{"compound": "ScPb3Se4", "space_group": "Pm-3m", "method": "vdW-DF-cx", "remark": "doubtful: it includes the strain energy of another functional's geometry", "energy of mixing ΔE_mix (reference states: ScSe and PbSe, both in space group Fm-3m) [meV per atom]": 165.3}